DFT results

CaCu3Ga2 in P6/mmm by r2SCAN → mean Bader charge (Ca) 1.39 e, mean Bader charge (Cu) -0.38 e, mean Bader charge (Ga) -0.12 e
MgFeRh2 in Fm-3m by r2SCAN → mean Bader charge (Mg) 1.59 e, mean Bader charge (Fe) 0.59 e, mean Bader charge (Rh) -1.09 e
bismuth titanate in C2/m by r2SCAN → mean Bader charge (Bi) 1.98 e, mean Bader charge (Ti) 2.33 e, mean Bader charge (O) -1.24 e
silver thioarsenate in I-42m by r2SCAN → mean Bader charge (Ag) 0.46 e, mean Bader charge (As) 1.15 e, mean Bader charge (S) -0.64 e
Ba2MgSnTe5 in Cmc2_1 by r²SCAN+rVV10 → mean Bader charge (Ba) 1.40 e, mean Bader charge (Mg) 1.62 e, mean Bader charge (Sn) 0.77 e, mean Bader charge (Te) -1.04 e
LiB2N2H11 in P2_1/c by r²SCAN+rVV10 → mean Bader charge (Li) 0.89 e, mean Bader charge (B) 1.94 e, mean Bader charge (N) -1.41 e, mean Bader charge (H) -0.18 e
Mn2BrF3 in P-3m1 by r²SCAN+U+rVV10 → mean Bader charge (Mn) 1.58 e, mean Bader charge (Br) -0.65 e, mean Bader charge (F) -0.83 e
LiY2Si2 in P4/mbm by r2SCAN → mean Bader charge (Li) 0.85 e, mean Bader charge (Y) 1.47 e, mean Bader charge (Si) -1.89 e
Ca2Pt2P in C2/c by r2SCAN → mean Bader charge (Ca) 1.39 e, mean Bader charge (Pt) -1.09 e, mean Bader charge (P) -0.61 e
BaCaSn in P6_3mc by r2SCAN → mean Bader charge (Ba) 1.12 e, mean Bader charge (Ca) 1.29 e, mean Bader charge (Sn) -2.41 e
LaPd2Bi2 in P4/nmm by r²SCAN+rVV10 → mean Bader charge (La) 1.58 e, mean Bader charge (Pd) -0.71 e, mean Bader charge (Bi) -0.08 e
La2MnNi3P4 in P-4m2 by r2SCAN → mean Bader charge (La) 1.57 e, mean Bader charge (Mn) 0.73 e, mean Bader charge (Ni) -0.07 e, mean Bader charge (P) -0.92 e
FeRh5Ga2 in I4/mmm by r2SCAN → mean Bader charge (Fe) 0.80 e, mean Bader charge (Rh) -0.41 e, mean Bader charge (Ga) 0.62 e
SrAu10Bi in Pmmm by r2SCAN → mean Bader charge (Sr) 1.52 e, mean Bader charge (Au) -0.21 e, mean Bader charge (Bi) 0.62 e
Sr2Cu3Au in Fmmm by r2SCAN → mean Bader charge (Sr) 1.38 e, mean Bader charge (Cu) -0.54 e, mean Bader charge (Au) -1.15 e
NiRh2Zn3 in P-3m1 by r2SCAN → mean Bader charge (Ni) -0.10 e, mean Bader charge (Rh) -0.55 e, mean Bader charge (Zn) 0.40 e